Calculations on a free-standing (010) slab of antipolar orthorhombic (Pbca) Hf0.5Zr0.5O2 with 6 cation layers (indexing cell: 10.0 × 5.2 × 5.1 Å, cation order: alternating Hf/Zr planes, adsorbates: none) with r2SCAN on r2SCAN+rVV10 geometries (remark: not checked against measurements; it may have no barrier to the lower form; only metastable) yield a surface energy (mean of both faces) of 1.8 J/m², an energy relative to the bulk monoclinic (P21/c) phase of 522.8 meV per cation and a magnitude of the difference between its faces' vacuum levels of 0.90 eV.
As measured, Co (Fm-3m) has a mean surface energy of 2.282 J/m² (high temperature, near melting point). With LDA on rescaled PBEsol geometries, we obtain for the (20-23) surface of Co in P63/mmc (unreconstructed, terrace ending in a close pair of planes, vicinal to (10-11), lowest-energy edge termination in PBEsol, whose least coordinated atom is Co with 7 neighbours) (remark: not checked against measurements) a surface energy of 3.2 J/m².
As measured, Pt (Fm-3m) has a mean surface energy of 2.28 J/m² (at the melting point). Calculations on the (331) face of Pt in Fm-3m, No. 225 (miscut from (111), without reconstruction) with LDA on rescaled PBEsol geometries (remark: not checked against measurements) yield a surface energy of 2.3 J/m².
Calculations on a free-standing (100) slab of tetragonal (P42/nmc) ZrO2 with 8 cation layers (surface cell repeated 2 by 1, nothing adsorbed, indexed using cell edges of 3.6, 3.6 and 5.2 Å) with LDA on r2SCAN+rVV10 geometries (remark: not checked against measurements; it may have no barrier to the lower form; only metastable) yield a surface energy (mean of both faces) of 1.9 J/m², an energy relative to the bulk monoclinic (P21/c) phase of 601.5 meV per cation and a magnitude of the difference between its faces' vacuum levels of 1.27 eV.
With HSE06 on r2SCAN+rVV10 geometries, we obtain for a free-standing (100) slab of antipolar orthorhombic (Pbca) HfO2 with 5 cation layers (indices based on a 10.0 × 5.2 × 5.0 Å unit cell, bare surfaces) (remark: not checked against measurements; it may have no barrier to the lower form; only metastable) a surface energy (mean of both faces) of 2.0 J/m², an energy relative to the bulk monoclinic (P21/c) phase of 714.2 meV per cation and a magnitude of the difference between its faces' vacuum levels of 0.26 eV.